Calculated properties

Crystal & System & Theory & Remark & Result \\
\hline
Nb at the coincidence interface of Mo(110) with N-terminated TiN(111) & most stable site, one solute atom per 0.98 nm², matched at 14:13 surface cells, rotated by 0.8°, TiN strained by 0.2% and -2.7% & r2SCAN & an idealized interface, with no sites tried inside the TiN & nearest N neighbor distance of the Nb solute 2.10 angstrom; nearest Mo neighbor distance of the Nb solute 2.68 angstrom; Bader charge of the Nb solute 1.32 e; niobium solute atomic volume from Voronoi analysis 13.7 Å3 \\
single Ru-for-Al substitution 4.2 Å under the mixed Al–Ni termination of NiAl(110) & - & rev-vdW-DF2 & - & Ru z-coordinate relative to the top atoms of the clean slab (positive towards vacuum) -4.16 angstrom; off-center displacement of Ru 0.01 angstrom; nearest-neighbor Ru–Ni distance 2.57 angstrom; nearest-neighbor Ru–Al distance 2.78 angstrom; Ru Bader charge -0.77 e; greatest distance moved by a host atom 0.10 angstrom \\
silanol-terminated SiO$_2$ (α-cristobalite, (101) face) with 4.9 single ≡Si–OH sites per nm² & C atom (in C4H10AlO4; bonded to 2 H, O and Al) of the adsorbed product of the step O-AlMe(OiPr)* + O3 → O-Al(OiPr)(CH2-OOOH)* (earlier: AlMe2(OiPr) monomer binds at O-H and loses Me as CH4), adsorbed at a surface density of 0.61 × 10¹⁴ per cm² & PBEsol ΔSCF on r2SCAN+rVV10 geometries & not checked against measurements; the product may have lower forms & ΔBE(C 1s) vs. C bonded to 3 H and Al in AlMe2(OiPr)(g) 1.46 eV \\
W(100) without adsorbates & one impact of a neutral 8 eV He atom, incident along the normal, on a line that passes 1.86 Å from W at the top and 1.99 Å from W at the top, slab at 0 K, at the moment of the greatest force on the projectile & r2SCAN+rVV10 on r2SCAN geometries & not checked against measurements; one trajectory, not a mean & E$_{pot}$ relative to the resting slab plus the isolated projectile 6.46 eV \\
O-site vacancy in amorphous quaternary In–Ga–Zn–O, In:Ga:Zn = 2:1:3 & realization no. 4 of the 162-atom cell, electron chemical potential at the CBM, atomic reference ½O$_2$ & HISS & a learned potential made the glass; not checked against measurements; corrected for the glass's own relaxation & formation energy E^f[X^q] of the lowest-energy site, q = +2 2.05 eV \\
wurtzite Ga$_{0.75}$Sc$_{0.25}$N containing 2.08 at.% boron relative to total cations & single-domain, fully relaxed Ga$_{35}$Sc$_{12}$BN$_{48}$ supercell, one special quasi-random structure & PBEsol & not checked against measurements & piezoelectric stress coefficient e$_{33}$ 1.50 C m⁻²; piezoelectric stress coefficient e$_{31}$ -0.52 C m⁻²; piezoelectric stress coefficient e$_{15}$ -0.25 C m⁻²; substrate-clamped piezoelectric coefficient (e$_{31}$,f) -1.21 C m⁻² \\
anti-Th3P4-type La$_4$Sb$_3$ & r²SCAN geometry & r2SCAN & without dispersion, so weakly bound layers or chains may lie too far apart & ρλ at constant λ 25.7 ×10⁻¹⁶ Ω m² \\
180-degree domain wall lying in the (110) plane of tetragonal BaTiO$_3$ & under -2% biaxial strain in the plane normal to the polar axis & HSE06 on r2SCAN+rVV10 geometries & not checked against measurements; may not be converged with the cell's length & activation energy per unit area for moving the entire domain wall one step 88.4 mJ/m² \\
surface reaction AlH$_2$Cl_ads → AlHCl_ads + H_ads on single-crystal Mo(110) & - & harmonic transition-state theory on r2SCAN+rVV10//rev-vdW-DF2 & the same calculation in rev-vdW-DF2 missed its lab check on barriers & lg(k$_{fwd}$/s⁻¹) at 200 °C 12.7; lg(k$_{fwd}$/s⁻¹) at 300 °C 12.7; lg(k$_{fwd}$/s⁻¹) at 400 °C 12.7; log10 of the reverse reaction rate per site in s⁻¹ at unit coverages and 300 °C 9.8; reactive sticking coefficient at 300 °C (log10) 0.0 \\
cubic rocksalt (B1) Al$_{0.75}$Sc$_{0.25}$N with 2.08% boron substitution on the cation sublattice & cell and ions relaxed to zero stress, single Al$_{35}$Sc$_{12}$BN$_{48}$ SQS cell & r2SCAN+rVV10 & not checked against measurements & a-axis lattice constant 4.173 angstrom \\
carbon-depositing step CCHCHC* → CHCHC* + C* on the (111) face of rhodium & - & RPBE//rev-vdW-DF2 & not checked against measurements & ΔE$_{rxn}$ (species adsorbed separately) 0.59 eV \\
5-atom Ag cluster on Ru(0001), with a full layer of H in fcc hollows & lowest-energy geometry found, no chemical reaction with the support & RPBE & the same calculation in r2SCAN+rVV10 missed its lab check & average adatom–adatom binding energy per atom of the cluster, isolated-adatom reference (positive = attractive) 0.34 eV; energy to remove one atom from the cluster as an isolated adatom 0.21 eV; E/atom above the bulk metal 0.57 eV; mean adsorption energy per atom relative to free atoms (positive = exothermic) 1.45 eV; fragmentation energy, N → 3 + 2 atoms, both fragments adsorbed 0.65 eV \\
Si$_{0.5}$Ge$_{0.5}$(100)-(2×1) bearing one H on each dimer atom, following adsorption of 2.4 HCl per square nanometre & reaction HCl(g) → HCl(surface, split or whole), 1.23 nm² supercell & r2SCAN+rVV10 & this method missed its lab check on metals; a rebuilt layer, which a real surface needn't reach; one random arrangement of the alloy & average reaction energy from zero to this coverage -0.90 eV; mean ΔE$_{rxn}$ from 1.6 nm⁻² up to this coverage -0.74 eV \\
substrate-free ZrO$_2$ film 3 cation layers thick, cut parallel to the (110) plane of the cubic Fm-3m crystal & clean surface, symmetry-constrained & r2SCAN+rVV10 & not checked against measurements; keeps its phase only while its symmetry is held & layer-resolved ECoN averaged over both slab faces, cation layer 1 from the surface 5.9; layer-resolved ECoN averaged over both slab faces, cation layer 2 from the surface 8.0 \\
OH-covered Cu$_2$O(100) (5.6 bridging OH per nm²), a model for native Cu oxide & reaction Ti(NMe2)4 → Ti(NMe2)3* + NMe2* (with further changes of bonds; Ti(NMe2)4 = tetrakis(dimethylamido)titanium), at a gas pressure of 10 Pa, in a 1.43 nm² simulation cell & transition-state theory on HSE06-D3(BJ)//r2SCAN+rVV10 & r2SCAN+rVV10 missed its lab check on sticking probabilities; other bonds change too; the product can fall back, so it assumes a further step that takes 1 s; with estimated vibrations & log10 of the site-normalised net rate (s⁻¹) at 150 °C, parallel reactions not considered 0.9; log10 of the site-normalised net rate (s⁻¹) at 250 °C, parallel reactions not considered 0.0; log10 of the site-normalised net rate (s⁻¹) at 350 °C, parallel reactions not considered -1.0; log10 of the site-normalised net rate (s⁻¹) at 450 °C, parallel reactions not considered -2.9 \\
reaction Ti(CH3)Cl3(g) + 13/2 [AlH(CH3)2]2(g) → Al3Ti(s) + 7 Al(CH3)3(g) + 3 Al(CH3)2Cl(g) + 13/2 H2(g) & - & ωB97M(2) with measured sublimation enthalpies and rev-vdW-DF2's formation energy of the solid & the same calculation in ωB97M-V missed its lab check & 298 K reaction enthalpy 1.89 eV \\
a-In–Ga–Zn–O with cation ratio In:Ga:Zn = 1:1:2 & O atom (neighbours Ga at 1.79 Å (which has 4 O), Zn at 1.86 Å (4 O), Zn at 1.95 Å (3 O); 2.41 Å from the defect) at an O vacancy holding two H (charge 0; as two H on metals; the missing O was bonded to 1 In, 1 Ga and 2 Zn; nearest metals In at 1.9 Å, Zn at 2.4 Å, Zn at 2.4 Å, Ga at 2.7 Å and Zn at 3.4 Å) & LAK on r2SCAN geometries & such values missed their lab check; a learned potential made the glass; includes a lasting rearrangement of the glass & NQCC C_Q for ¹⁷O 5.01 MHz; asymmetry parameter of the nuclear quadrupole interaction 0.43 \\
bare (110) face of RuAl & surface Al atom (bonded to 6 Ru and 3 Al, and to N of the adsorbate; 0.2 Å above the adsorbate-free surface's top heavy atom) beside intact adsorbed ZrCp(NMe2)3, adsorbed at a surface density of 1.00 × 10¹⁴ per cm² & PBEsol ΔSCF on r2SCAN+rVV10 geometries & its lab check passed, but had no case like this & ΔE$_B$(Al 2p3/2) relative to the substrate line 0.61 eV \\
cyclo[CCCHCHCHCH]* → cyclo[CCCCHCHCH]* + H* on Ir(111) & - & rev-vdW-DF2 & - & r(C···H) of the scissile bond in the transition structure 1.53 angstrom; modulus of the imaginary harmonic frequency of the transition structure on a rigid slab 771 cm-1; net adsorbate charge at the transition state from Bader analysis -0.34 e; change in forward activation energy on including zero-point energy -0.16 eV \\
dissociation of adsorbed MoO$_2$NCl into adsorbed MoO$_2$N and Cl on Mo/N-terminated β-Mo$_2$N(001) & - & harmonic transition-state theory on rev-vdW-DF2 & this method missed its lab check on barriers & lg(k$_{fwd}$/s⁻¹) at 200 °C 11.5; lg(k$_{fwd}$/s⁻¹) at 300 °C 11.7; lg(k$_{fwd}$/s⁻¹) at 400 °C 11.9; log10 of the reverse reaction rate per site in s⁻¹ at unit coverages and 300 °C 9.3 \\
a 6-atom Cu cluster on monolayer 1T-HfS2 & unreacted with the surface & HSE06+D3(BJ)//r2SCAN+rVV10 & the same calculation in r2SCAN+rVV10 missed its lab check; the program warned about an electronic state; the flat form isn't level & energy of the heaped or upright form less the flat-lying form -0.37 eV \\
rhombohedral AlF$_3$ & W$_{Al}$, Δμ$_i$ = 0 for all elements, relative to the elemental phases & rev-vdW-DF2 with HSE06 band edges & not checked against measurements & energy of defect formation with the Fermi level at the gap centre 6.89 eV; energetically most favorable charge state, Fermi level halfway between VBM and CBM 1 e \\
Al substituting for Hf at the 180° domain wall on (100) in ferroelectric orthorhombic (Pca2_1) HfO$_2$ & wall without tetragonal-mode reversal or polar-layer shift, moving with O kept inside its cation tetrahedron, one q = -1 defect per 51 Å² of wall, located at (0.5, 0, 0.5) in the non-polar parent cell & r2SCAN+rVV10 & not checked against measurements; depends on the cell's width & domain-wall propagation barrier in the absence of the defect, at equal wall area 0.308 eV \\
dissociative ionization of gaseous Ru(CO)$_4$(NH$_3$) to Ru(CO)$_4$⁺ + NH$_3$ + 2e⁻ by electron impact & - & B2GP-PLYP-D3(BJ)//ωB97X-D3(BJ) & not checked against measurements & thermodynamic energy threshold E$_{thr}$ at 0 K 8.71 eV \\